Computed values

According to transition-state theory on RPBE//r2SCAN+rVV10, the reaction SiH2* → SiH* + H* (decomposition of an adsorbed fragment; the group's H moves to a surface Si atom that is two bonds from its site) bridging the two atoms of one dimer (Si and Si) on otherwise clean Si(001) surface in its 2×1 reconstruction under −3.0% in-plane strain (A = 2.22 nm² per surface cell) (remark: r2SCAN+rVV10 missed its lab check on barriers; the path was followed in a higher electronic state) has a log10(k/s⁻¹) at 400 °C of 5.8, a log10(k/s⁻¹) at 600 °C of 7.4, a log10(k/s⁻¹) at 800 °C of 8.5 and a log10(k/s⁻¹) at 1000 °C of 9.2.